Simulation summary

| Crystal | Space group | Functional | Bulk elastic modulus [GPa] |
|---|---|---|---|
| triclinic TiCoNaO4 | P-1, No. 2 | DFT (r2SCAN) | 89 |